Simulation summary

AgGaSnS4 in I-4 by r2SCAN → shear modulus 16 GPa, Young's modulus 43 GPa
Pb4TiO6 in Cc by r2SCAN → shear modulus 16 GPa, Young's modulus 41 GPa
Sm2NiPtO6 in P21/c by r2SCAN+U → shear modulus 68 GPa, Young's modulus 183 GPa
Sc4Zn in C2/m by PBEsol → shear modulus 31 GPa, Young's modulus 79 GPa
ZrCuSn in Pnma by r2SCAN → shear modulus 57 GPa, Young's modulus 147 GPa
Sr2Zr7O16 in R-3 by r2SCAN → shear modulus 92 GPa, Young's modulus 237 GPa
Cs2LiAl3F12 in R-3m by r2SCAN → shear modulus 34 GPa, Young's modulus 86 GPa
KPd5As3 in Cmcm by r2SCAN → shear modulus 36 GPa, Young's modulus 95 GPa